N at the hcp Ru Σ7(0001) twist boundary, interstitially segregated, 0.75 solute atoms per square nanometre by r2SCAN meta-GGA (remark: the solute changed the boundary's structure) → shortest N-Ru distance 2.04 Å, Bader charge of the N solute -1.10 e, expansion normal to the boundary, relative to the clean one 0.05 Å